{"compound": "(2H)_O in low-density a-InGaZnO₄ (density 5.53 g/cm³)", "system": "8 sites able to capture electrons sampled, E_F − E_CBM = 0", "method": "DD-PBE0", "remark": "a learned potential made the glass; not checked against measurements", "fraction of sites with stable charge state 0 [%]": 88, "fraction of sites with stable charge state +2 [%]": 12}
{"compound": "missing oxygen atom in amorphous Ga-Zn oxide with an Ga-to-Zn atomic ratio of 1:5", "system": "28 sites able to capture electrons sampled, E_F − E_CBM = 0", "method": "HSE06 (relaxed in HSE06)", "remark": "a learned potential made the glass; not checked against measurements", "fraction of sites with stable charge state 0 [%]": 89, "fraction of sites with stable charge state +2 [%]": 11}
{"compound": "two H sitting in one O vacancy of amorphous Ga₂O₃", "system": "8 sites able to capture electrons sampled, E_F − E_CBM = 0", "method": "DD-PBE0", "remark": "a learned potential made the glass; not checked against measurements", "fraction of sites with stable charge state 0 [%]": 100}
{"compound": "missing oxygen atom in amorphous In-Ga oxide with an In-to-Ga atomic ratio of 1:5", "system": "32 sites able to capture electrons sampled, E_F − E_CBM = 0", "method": "DD-PBE0", "remark": "a learned potential made the glass; not checked against measurements", "fraction of sites with stable charge state 0 [%]": 100}
{"compound": "an O vacancy in amorphous In-Ga-Zn oxide (In:Ga:Zn = 1:2:1)", "system": "32 sampled sites that can trap electrons, Fermi level at the conduction band minimum", "method": "HISS", "remark": "a learned potential made the glass; not checked against measurements", "fraction of sites with stable charge state 0 [%]": 91, "fraction of sites with stable charge state +2 [%]": 9}